Crystal & Space group & System & Theory & Remark & Result \\
\hline
Pb4SnS4Te & I4mm & - & MS0 & - & harmonic mean of the directional hole effective masses 0.314 m_0 \\
triclinic NaAgI$_{6}$ & P$\bar{1}$, no. 2 & under biaxial strain of +0.75% in the (001) plane & MS-PBEl & doubtful & harmonic mean of the directional hole effective masses 1.056 m_0 \\
tetragonal Li$_{2}$AlBSe$_{4}$ & I$\bar{4}$, no. 82 & - & DFT-r2SCAN & - & harmonic mean of the directional hole effective masses 0.480 m_0; isotropic shear modulus μ (Hill approximation) 23.83 GPa; polycrystalline Young's modulus (Hill) 61.36 GPa; elastic constant C$_{11}$ 77.33 GPa; elastic constant C$_{12}$ 23.82 GPa \\
beta-cristobalite SiO$_{2}$ & I$\bar{4}$2d, no. 122 & +2.4% (100) biaxial strain, out-of-plane dimension fixed & DFT-HSE06 & doubtful: two programs disagree under PBEsol & harmonic mean of the directional hole effective masses 2.122 m_0 \\
trigonal CaMg$_{5}$As$_{4}$ & P$\bar{3}$m1, no. 164 & +2% (0001) biaxial strain, out-of-plane dimension fixed & mBJ & - & harmonic mean of the directional hole effective masses 0.300 m_0 \\
NpI$_{3}$ & - & 2D sheet & EV93 & - & harmonic mean of the directional hole effective masses 0.590 m_0; maximum site-projected spin moment 3.978 μB \\
monoclinic Ga$_{3}$SbSe$_{2}$Te$_{4}$ & Pm, no. 6 & - & rev-vdW-DF2 & - & harmonic mean of the directional hole effective masses 0.370 m_0; optical transition energy (median) 2.164 eV \\
orthorhombic CaGe$_{2}$Te$_{3}$ & Immm, no. 71 & - & GLLB-SC & - & harmonic mean of the directional hole effective masses 0.136 m_0 \\